When V_O with NH added near the interface between amorphous Al₂O₃ and β-Ga₂O₃(2̄01) (1.1 Å into the amorphous Al2O3 from interface 1) is calculated with HISS (remark: one site in one model; a metastable level in HSE06; the passivant doesn't stay bonded at the defect; includes a wider rearrangement of the stack; its depth differs with its charge; the same calculation in HSE06 missed its lab check), the (+6/+5) CTL referenced to the VBM of β-Ga₂O₃ is 1.19 eV, the (+5/+4) CTL referenced to the VBM of β-Ga₂O₃ is 1.64 eV and the (+3/+2) CTL referenced to the VBM of β-Ga₂O₃ is 2.70 eV.